Simulation summary

## SH- and H-passivated Ge(100)-2×1 (one of each per dimer, SH lining one side of the row and H the other), Si atom (in SiH3; bonded to 3 H, and to S of the surface) of the adsorbed product of the step S-H* + SiH3(NiPr2) → S-SiH3* + HNiPr2, areal coverage of 0.78 per square nanometer
r²SCAN on r²SCAN+rVV10 geometries results
remark: the product may have lower forms
Bader atomic charge q(Si) in the electronic ground state: 2.58 e
Q_Bader of Si (final state, incl. core-hole charge): 1.53 e
screening electrons gained by the adsorbate with the core hole (Bader count, which overstates charge transfer): 0.80

## Si3H8* → SiH3SiH2* + SiH3* step on Si-terminated tetragonal-phase MoSi2(112) at a C6H6 pre-coverage of 1.8 nm⁻², slab cell with a surface area of 1.65 nm²
harmonic transition-state theory on RPBE//rev-vdW-DF2 results
remark: only an estimate, as no saddle converged
common logarithm of the reaction probability per surface collision from the gas phase at 300 °C, layer blocking not included: -15.6

## silicon carbide (space group P6_3mc, #186), interstitial oxygen at the basal 90° Shockley partial with an carbon core, 4H polytype, Burgers vector 1/3⟨1-100⟩, line along ⟨11-20⟩, glide plane (0001), core structure: glide set, with the double-period reconstruction, one defect per 12.3 Å of line
r²SCAN results
remark: this method missed its lab check in Si; the core shifts or is rebuilt, so it depends on the defects' spacing
defect–dislocation binding energy at midgap E_F, q = +1 at the core and q = 0 in the bulk, positive for attraction: 4.50 eV
E_b to the dislocation (q = -2, E_b > 0 attractive): 3.08 eV

## Hf0.75Zr0.25O2 (Pca2₁) doped with Ti at 6.25% of the cation sublattice, fully relaxed, single Hf23Zr7Ti2O64 SQS
GGA-PBEsol results
mean static relative permittivity at constant strain: 25.5
ε_11^S (static, a = long axis): 22.4
clamped static relative permittivity along b: 28.5
static dielectric constant along the polar c axis at fixed strain: 25.6

## adsorbate-free Al(111), Si atom (in Cl5Si2; bonded to 2 Cl and Si, and to Al of the surface) of reacted Si2Cl6 (split into Cl5Si2 (on Al) and Cl (on Al)), areal coverage of 0.91 per square nanometer
RPBE ΔSCF on r²SCAN+rVV10 geometries results
remark: not checked against measurements; other products may be lower
Si 2p3/2 CLS (reference: Si bonded to 3 Cl and Si in Si2Cl6 gas, adsorbate-free surface WF added): -3.97 eV

## diffusion of the pair of substitutional W and a vacancy on Al sites along the Σ5 (310)[001] symmetric tilt grain boundary in L12 Al3Sc
RPBE results
remark: not checked against measurements
barrier height for diffusive migration along [001]: 2.75 eV
barrier height for diffusive migration along [1-30]: 3.92 eV
excess migration barrier over bulk for the easiest direction: 0.57 eV
migration barrier in the easiest direction minus the bulk's, plus the segregation energy: -1.66 eV

## O vacancy with added N near the interface of amorphous Al2O3 on ZnO(11-20), ZnO side of interface 1, d = 0.5 Å
HSE results
remark: one site in one model
net spin polarization N↑ − N↓ in charge state 0: 1 μB
shortest bond length of the N atom, to Al, charge state 0: 1.898 Å
IAO charge of the N atom, charge state 0: -1.17 e
Hirshfeld spin on the main spin-bearing atom, N, q = 0: 0.67 μB

## wurtzite Al0.67Sc0.33N(0001) grown on Pt(111) and capped with W(110), under short-circuit conditions, 8 cation planes thick, ordered alloy with zigzag chains of the rarer cation, fcc Pt and bcc W strained to fit the film, abrupt single-domain model, polarized toward the top interface, at the interface that the polarization points away from
r²SCAN+rVV10 results
remark: not checked against measurements; an electrode reconstructed
areal density of Al(film)–Pt(electrode) contacts: 21.7 per nm²
smallest interatomic separation between film-side Al and electrode-side Pt: 3.01 Å
average Al(film)–Pt(electrode) bond length: 3.04 Å

## P21/c monoclinic phase of HfO2 with N dopants at 3.12% of anion sites and charge-neutralizing O vacancies at 1.56% of sites, constrained to polar-phase (001) (ε_biaxial = -2%), own most stable orientation, Hf32O61N2 per cell
r²SCAN results
remark: not checked against measurements
pseudocubic short-axis length: 4.931 Å
intermediate pseudocubic lattice parameter: 5.138 Å
longest pseudocubic lattice constant: 5.372 Å

## a-In-Ga-O (cation ratio In:Ga = 2:1), In atom (bonded to 6 O at 2.01 to 2.32 Å), quenched, defect-free, sample ID 6
LAK on r²SCAN geometries results
remark: such values missed their lab check, which had only other elements; a learned potential made the glass
quadrupole coupling constant C_Q of ¹¹⁵In: -368 MHz

## tantalum-doped R3m InGaZnO4 with a dopant concentration of 1.4×10²¹ cm⁻³ (11.1% of the zinc sites), Ga/Zn layer-ordered crystal, periodic neutral dopants on C_s sites, pristine r2SCAN cell, no SOC
r²SCAN results
remark: not checked against measurements; another form is close in energy, and other methods may prefer it
E_F relative to the CB edge (undoped host, equal number of excess electrons, jellium countercharge): 1.887 eV

## ZnTe (space group F-43m), Gd on Zn's site, with the pure elements as reservoirs
r²SCAN+rVV10 with HSE06 band edges results
remark: the guest's 4f shell is frozen; not checked against measurements
formation energy with the Fermi level at midgap: -0.71 eV
favoured charge state with the Fermi energy at the middle of the band gap: 1 e